Calculated properties

ZnWF6 (space group R-3)
functional: r2SCAN+U
magnetization M: 0.25 μB per atom

Fe2CaSi2 (space group No. 139)
functional: DFT-r2SCAN
magnetization M: 0.00 μB per atom

FeSe (space group No. 13)
functional: r2SCAN+rVV10
magnetization M: 0.00 μB per atom

TlAgPuCl6 (space group P-31c)
functional: r2SCAN+U
magnetization M: 0.00 μB per atom